Computed values

- α-cristobalite SiO$_2$(101) with a single-silanol density of 4.9 nm⁻², band of the O-H stretch of hydrogen-bonded OH bonded to Si (the lower in wavenumber of 2 such; one mode per cell) at the reacting site after the step O-SiH3* + H2O → O-SiH2(OH)* + H2 (earlier: SiH3(NiPr2) binds at O-H and loses NiPr2 as HNiPr2), 1.6 nm² cell: rev-vdW-DF2 (remark: the product may have lower forms) mean length of the stretching bonds 0.992 Å